Calculated properties

DFT (r2SCAN) run on Al₃GaPd₄ (space group No. 146) finished: volumetric mass density = 8.268 g/cc, mean nearest-neighbour distance = 2.552 Å, cell length a = 6.893 Å, c = 8.439 Å, mean bond length between the Ga site and its 13 nearest neighbours = 2.801 Å
DFT (PBEsol) run on MoNaO₃ (space group No. 221) finished: volumetric mass density = 4.811 g/cc, mean nearest-neighbour distance = 2.091 Å, cell length a = 3.862 Å, shortest Mo–X distance (X any atom) = 1.931 Å
DFT (PBE) run on SeSn₂Te (space group No. 166) finished: volumetric mass density = 6.089 g/cc, mean nearest-neighbour distance = 3.084 Å, cell length a = 4.411 Å, c = 21.56 Å, mean bond length between the Sn site and its 6 nearest neighbours = 3.118 Å
DFT (PBEsol) run on Cd₂MgS₄Zn (space group No. 156), P3m1 order with 10% unlike pairs finished: volumetric mass density = 4.047 g/cc, mean nearest-neighbour distance = 2.425 Å, cell length a = 3.997 Å, c = 26.26 Å
DFT (PBEsol) run on Cu₂GaSe₄V (space group No. 82) finished: volumetric mass density = 5.471 g/cc, mean nearest-neighbour distance = 2.394 Å, cell length a = 5.538 Å, c = 11.15 Å, mean bond length between the V site and its 4 nearest neighbours = 2.413 Å
DFT (LDA) run on Cd2VAsO7 (space group C2/m), C2/m order with 0% unlike pairs finished: volumetric mass density = 5.189 g/cc, mean nearest-neighbour distance = 1.792 Å, cell length a = 10.77 Å, cell parameter along the b axis = 8.928 Å, c = 6.892 Å, angle between the a and c axes of the conventional cell = 116.7 deg
DFT (PBE) run on cubic NaO₃Ta finished: volumetric mass density = 6.638 g/cc, mean nearest-neighbour distance = 2.155 Å, cell length a = 3.979 Å, mean bond length between the Na site and its 12 nearest neighbours = 2.814 Å [expt.: a = 3.881 Å (perovskite); NaO3Ta (perovskite type, Pnma): density 7.119 g/cm³ (X-ray cell volume)]
DFT (PBE) run on S₂ScTa (space group No. 187) finished: volumetric mass density = 5.998 g/cc, mean nearest-neighbour distance = 2.509 Å, cell length a = 3.346 Å, c = 8.279 Å, mean bond length between the Sc site and its 2 nearest neighbours = 2.573 Å